First-principles data

- interface between Pt(111) and SrO(110): r2SCAN+rVV10 (remark: this method failed a lab check: a work of adhesion's change between two substrates) work of separation 1.58 J/m², work of adhesion (at most twice the metal's surface energy) 1.58 J/m², contact angle 104 degrees
- Hf0.7Ge0.3O2 gate dielectric on 1L-MoSe2: DFT (r2SCAN) (remark: a learned potential made the glass; this method failed its lab check) insulator density 7.316 g/cm³, insulator's optical permittivity 3.675